| formula | symmetry | system | theory | substitutional energy [eV] |
|---|---|---|---|---|
| C15 ScNi2 | - | point defect Ti_Sc, substituted fraction x = 1/8 | DFT-PBE | 0.62 |
| BiSb3S2Te4 | Cm | P substituting for S (next to 3 Bi), 1 in 6 | SevenNet-0+D3(BJ) (machine-learned potential) | 1.22 |